Computed values

r²SCAN predicts that Mo at the Σ3 (111)[1-10] symmetric tilt grain boundary in bcc W (substituting for W, 2.87 solute atoms per nm²) has a closest Mo-W approach of 2.69 Å, a Bader charge qB of the Mo impurity of 0.18 e and an expansion normal to the boundary relative to the clean boundary of -0.02 Å.